DFT results

Compound & Symmetry & Case & Functional & Computed bandgap energy [eV] \\
\hline
Mn6V3NbTa2 & Cmmm & ε_biax = +3% in the (010) plane, all other strains zero & HSE & 0.00 \\
ZnCdBe2O4 & P3m1 & - & HSE & 1.90 \\
ZnTiMg & P4/nmm & fixed MgHfZn cell & HSE & 0.00 \\
PtAuIn & Imma & - & OFR2 & 0.00 \\
CdHgBeTe3 & Imm2 & fixed BeHgZnTe3 cell & DFT-LDA & 0.69 \\
Si2CSn & Fmm2 & +3% biaxial strain in the (010) plane, other dimensions held & r²SCAN & 0.00 \\
Pt3V & Pm-3m & +2% strain along [111], no Poisson relaxation & GGA-PBEsol & 0.00 \\
HgZn2AsI3 & Pm & (010) biaxial strain, ε = +1.6% & OFR2 & 0.89 \\
Sr3SiO5 & I4/mcm & - & HSE & 5.56 \\
ZnTi2N MAX phase & - & (0001) biaxial strain, ε = +2% & HISS & 0.00 \\
SrAg2PbGe & Imm2 & - & MS-B86bl & 0.00 \\
SrHg2O3 & Immm & - & AM05 & 0.00 \\